Crystal & Symmetry & Method & Remark & ΔEf [eV/atom] \\
\hline
CoNi6AgAl8 intermetallic & Cmmm & r2SCAN & doubtful: it includes the strain energy of another functional's geometry & -0.58 \\
InAl3NAs3 & Pmm2 & MACE-MPA-0 (machine-learned potential) & - & -0.40 \\